Computed values

compound; space group; system; theory; remark; ²⁷Al Fermi contact coupling A_iso [MHz]; ²⁷Al anisotropic hyperfine constant b (A∥ = a + 2b) [MHz]
wurtzite aluminum nitride; -; boron–hafnium complex (B_Al–Hf_Al), charge 0, spin 1/2, about C1 symmetry, nucleus: Al with 4 N at 1.85 to 1.90 Å, 3.26 Å from the atom with the most spin; PBEsol on HSE06 geometries; the isotropic part lacks core polarization; 54.3; 2.11
α-Al2O3; R-3c; La on Al's site next to Y on Al's site, charge +1, spin 1/2, about C1 symmetry, nucleus: Al with 6 O at 1.84 to 1.97 Å, 1.87 Å from the atom with the most spin; r2SCAN on HSE06 geometries; the isotropic part lacks core polarization; -9.70; 0.60